DFT results

compound & space group & method & result \\
\hline
AuSiAs & C2, monoclinic & r2SCAN shifted to the HSE06 gap & refractive index at 589 nm (at 40° from a) 4.21; refractive index at 589 nm (along b) 4.98; refractive index at 589 nm (at 11° from c) 5.55 \\
C3H10N9NaO5 & Pc, monoclinic & r2SCAN+rVV10 shifted to the HSE06 gap & refractive index at 589 nm (along b) 1.54; refractive index at 589 nm (at 15° from a) 1.76; refractive index at 589 nm (at 17° from c) 1.86 \\
GdCd4O(BO3)3 & Cm & r2SCAN shifted to the HSE06 gap & refractive index at 589 nm (at 12° from c) 1.85; refractive index at 589 nm (along b) 1.88; refractive index at 589 nm (at 22° from a) 1.91 \\
SrSeS2 & C2/c, monoclinic & r2SCAN+rVV10 shifted to the HSE06 gap & refractive index at 589 nm (at 41° from c) 2.06; refractive index at 589 nm (at 11° from a) 2.94; refractive index at 589 nm (along b) 2.99 \\
NpS2Cl2 & C2/m, monoclinic & r2SCAN+rVV10 shifted to the HSE06 gap & refractive index at 589 nm (at 20° from c) 2.34; refractive index at 589 nm (at 42° from b) 2.53; refractive index at 589 nm (at 53° from b) 2.91 \\
Ag2CuPtO4 & P2/m, monoclinic & r2SCAN shifted to the HSE06 gap & refractive index at 589 nm (perpendicular to the ab plane) 2.62; refractive index at 589 nm (along b) 3.12; refractive index at 589 nm (along a) 3.30 \\
ScAsO3 & C2/c, monoclinic & r2SCAN shifted to the HSE06 gap & refractive index at 589 nm (along b) 1.98; refractive index at 589 nm (at 53° from a) 2.01; refractive index at 589 nm (at 36° from c) 2.09 \\
Bi2SF4 & P4_2/mnm, tetragonal & r2SCAN shifted to the HSE06 gap & refractive index at 589 nm (across c) 3.07; refractive index at 589 nm (along c) 2.64 \\
ordered Mg0.75Cd0.25O & Cmmm, orthorhombic & r2SCAN shifted to the HSE06 gap & refractive index at 589 nm (along a) 1.87; refractive index at 589 nm (along b) 1.86; refractive index at 589 nm (along c) 1.84 \\
NaCo(CO3)(SO4) & P1, triclinic & r2SCAN+U shifted to the HSE06 gap & refractive index at 589 nm (nearly perpendicular to the ac plane) 1.61; refractive index at 589 nm (at 16° from a) 1.77; refractive index at 589 nm (at 12° from c) 2.27 \\
SrCa3Te4 & Cmmm & r2SCAN shifted to the HSE06 gap + spin-orbit coupling & refractive index at 589 nm (along a) 2.60; refractive index at 589 nm (along b) 2.59; refractive index at 589 nm (along c) 2.59 \\
RbFeIrO6 & C2, monoclinic & r2SCAN+U shifted to the HSE06 gap & refractive index at 589 nm (at 15° from a) 2.33; refractive index at 589 nm (at 18° from c) 2.47; refractive index at 589 nm (along b) 3.39 \\
Bi2CoFeO6 & P4mm & r2SCAN+U shifted to the HSE06 gap & refractive index at 589 nm (across c) 2.49; refractive index at 589 nm (along c) 2.51 \\
GdBi2O4F & P4/mmm, tetragonal & r2SCAN shifted to the HSE06 gap & refractive index at 589 nm (across c) 2.20; refractive index at 589 nm (along c) 2.25 \\
CsPaCl5 & C2/c, monoclinic & r2SCAN+rVV10 shifted to the HSE06 gap & refractive index at 589 nm (at 11° from c) 1.68; refractive index at 589 nm (at 37° from a) 1.73; refractive index at 589 nm (along b) 1.75 \\
Ba2HOI & C2/m & r2SCAN+rVV10 shifted to the HSE06 gap & refractive index at 589 nm (at 5° from a) 1.94; refractive index at 589 nm (nearly perpendicular to the ab plane) 1.97; refractive index at 589 nm (along b) 1.98 \\